[DFT (r2SCAN)] Ti0.25Ir0.75O2 in P4_2/mnm, random substitutional alloy (remark: Its Ir was calculated without spin, though such an ion may have a moment. In our three tests the state with spin was the lower, so these values may be a wrong state's): ΔE_mix = 29.8 meV atom⁻¹, regular-solution interaction parameter = 0.477 eV per shared site, ρ = 9.82 g cm⁻³, deviation from Vegard's law, (V − V_Vegard)/V_Vegard = 0.4 %
[DFT (r2SCAN)] BaCuSF(100) surface in P4/nmm, BaCuSF termination above BaCuSF: calculated electronic band gap of the surface = 1.64 eV
[DFT (r2SCAN)] CaSb10O10S6(100) surface in C2/c, Sb termination above 2 S and, on the other side, Sb termination above O: average surface energy = 0.21 J/m2, average isotropic surface stress (positive = tensile) = -0.1 N/m
[DFT (r2SCAN)] HfZr4N5 in I4/m, (100) surface, ending in ZrN over ZrN and HfN: out-of-plane displacement of outer zirconium atoms (positive away from the slab centre) = -0.14 Å, out-of-plane displacement of outer nitrogen atoms (positive away from the slab centre) = -0.06 Å
[r2SCAN with HSE06 band edges] B-Ta2O5, Ti_Ta, in the growth that favours it most: formation energy at the VBM for charge state -1 = 2.92 eV, formation energy at the VBM for charge state -2 = 7.30 eV
[r2SCAN+rVV10 with HSE06 band edges] Ba3SnP3 in P2_1/c, Si_P, site 4e at 0.34 0.03 0.08, in the growth that favours it most (remark: further charges may be stable): formation energy at the VBM for charge state -1 = 2.59 eV
[DFT (r2SCAN)] CoAsS(001) surface in Pmn2_1, As termination above Co and, on the other side, S termination above Co: average surface energy = 1.48 J/m2, average isotropic surface stress (positive = tensile) = 0.4 N/m
[DFT (r2SCAN)] Pd2ZrGa in Fm-3m, (100) surface, ending in half a plane of ZrGa over 2 Pd: WF = 4.06 eV
[r2SCAN+rVV10 with HSE06 band edges] Ba4In2Te2Se5 in P4/mbm, Mg_In (remark: further charges may be stable): 0–0 transition energy for electron capture starting from charge state 0 = 2.26 eV, Franck–Condon shift for electron capture at charge 0 = 0.46 eV, average phonon energy for electron capture in charge state 0 = 15 meV, Huang–Rhys factor S (lower bound, electron capture, q = 0) = 29.5, classical energy barrier to non-radiative electron capture by the defect in charge state 0 = 1.78 eV, E_em (radiative e⁻ capture, initial charge 0) = 1.80 eV
[hybrid DFT (HSE06)] Sr2(CN2)Cl2 in C2/m, O_N (remark: further charges may be stable): (-/+) transition level above the valence band = 3.77 eV, (-/+) transition level below the conduction band = 1.69 eV
[hybrid DFT (HSE06)] In7GeIrO8(110) surface in F-43m, a half layer of In4O2 termination above O, from the bulk band edges: ionization potential (IP) = 5.07 eV
[hybrid DFT (HSE06)] GaAs, Cu_Ga–C_As complex: binding energy of the complex ((C_As-Cu_Ga)[-] from C_As[-] + Cu_Ga[0], energy cost of separating the pair) = -0.38 eV, binding energy of the complex ((C_As-Cu_Ga)[2-] from C_As[-] + Cu_Ga[-], energy cost of separating the pair) = -0.55 eV, binding energy of the complex ((C_As-Cu_Ga)[3-] from C_As[-] + Cu_Ga[2-], energy cost of separating the pair) = -0.87 eV
[r2SCAN with HSE06 band edges] monoclinic ZrO2 in P21/c, N on O's site, site 4e at 0.05 0.76 0.02, in the growth that favours it most (remark: further charges may be stable): formation energy at the VBM for charge state +3 = -1.13 eV, formation energy at the VBM for charge state +2 = -0.55 eV, formation energy at the VBM for charge state +1 = 0.80 eV, formation energy at the VBM for charge state 0 = 2.37 eV, formation energy at the VBM for charge state -1 = 3.82 eV
[r2SCAN with HSE06 band edges] InAl7N8 in Cm, interstitial H, in the growth that favours it most: energy of defect formation with the Fermi level at the gap centre = 1.35 eV
[DFT (r2SCAN)] ThPtGa in P-62m, isolated Si impurity (remark: it replaces Ga; with a chemical potential of -0.79 eV for the replaced atom): dissolution energy from the elemental solute = -0.45 eV
[DFT (r2SCAN)] alpha′-Ag3In in Pm-3m, (110) surface, ending in half a plane of AgIn over 2 Ag: WF = 4.34 eV